DFT results

HSE06 gives the (11-20) facet of UV₂O₆ [P-31m] (film 9.9 angstroms in thickness) (remark: doubtful: it includes the strain energy of another functional's geometry) a surface energy per unit area of 0.60 J m-2. v2-sregTM gives the (1 1 0) facet of FePt₂Au [P4/mmm] (film 3.9 angstroms in thickness) a work function φ of 5.30 eV. HSE06 predicts that ordered Cs₀.₅Rb₀.₅SbS₂ [C2] has a unit-cell parameter a of 9.206 Å, a b lattice parameter of 10.45 Å, a cell length c of 6.895 Å, a ρ of 3.409 g/cm^3, a mean distance to the closest neighbouring atom of 2.688 Å and a β (conventional cell) of 119.9 degrees. PBEsol gives Sb substituting for In (site 2 of 2) in In3AlAs4 [R-3m] (1 in 12) a substitution energy of 0.15 eV.